Computed values

r2SCAN+rVV10 gives BaEuI₂F₂ [P4mm] a calculated direct band gap of 1.33 eV and a calculated E_g (with SOC) of 1.01 eV.